DFT results

| formula | symmetry | system | functional | remark | result | experiment |
|---|---|---|---|---|---|---|
| CdLi2SiO4 | C2/m | +2.4% biaxial strain in the (001) plane, other dimensions held | DFT-PBEsol | - | mean electron effective mass 0.41 electron masses | - |
| HgGeO3 | R32 | -2% biaxial strain in the (0001) plane | PET-MAD-S 1.6 (machine-learned potential) | - | energy relative to the unstrained cell 12.39 meV/atom; mean in-plane stress, positive in tension -8.566 GPa | - |
| CrAuO2 | C2/m | - | DFT (r2SCAN) | - | calculated band gap 1.40 eV | - |
| In4PBi3 | Amm2 | +0.5% uniaxial strain along [010] | DFT (LDA) | - | longest distance from P to its first shell of neighbours 2.952 Å; mean transverse strain -0.246 % | - |
| SnO (stannous oxide) | Pmn2_1 | -1% biaxial strain in the (010) plane | LAK | - | calculated smallest direct gap 2.385 eV | unstrained SnO (P4/nmm): smallest direct gap 2.27 eV |
| monoclinic indium monoselenide | - | - | PBE+D3(BJ) | - | volume 25.7 Å³ per atom | - |
| GaInPSb | R3m | - | DFT-PBE | - | formation energy -0.20 eV per atom | - |
| V2NbTaO10 | P4 | - | HSEsol | - | calculated smallest direct gap 3.083 eV | - |
| Sn4Cu3Au4Pd | C2/m | -1.2% uniaxial strain along [001] | r2SCAN+SOC | - | calculated band gap 0.00 eV | - |
| vanadium dioxide(B) | - | -1% biaxial strain in the (100) plane | MACE-MPA-0 (machine-learned potential) | - | energy relative to the unstrained cell 1.589 meV/atom; mean in-plane stress, positive in tension -2.116 GPa | - |
| SnTiCaPbO6 | F-43m | - | rSCAN | doubtful: it includes the strain energy of another functional's geometry | formation energy -2.51 eV per atom | - |
| Ta2CN | P-6m2 | +1.2% uniaxial strain along [0001] | SevenNet-0 (machine-learned potential) | - | lowest optical phonon at the zone centre (negative if imaginary) 85.53 cm⁻¹ | - |